DFT results

According to MACE-MPA-0 (machine-learned potential), AlZnNi₃Y [P2/m, no. 10] has a heat of formation of -0.5 eV atom⁻¹. According to SevenNet-0 (machine-learned potential), Ni2Al [Fd-3m] (remark: without LO-TO splitting) has an ω_max(Γ) of 392 cm-1. According to AM05, ordered TaW₀.₅Mo₀.₅ [F4̄3m, no. 216] has a density of states within about 0.2 eV of the Fermi energy of 0.689 states/eV per atom and a ⟨v_F⟩ of 6.923 10⁵ m/s. At the PET-OMAD-S (machine-learned potential) level, Al₂GaN₃ [Cmc2₁, no. 36] shows a cell volume per atom of 11 Å3/atom.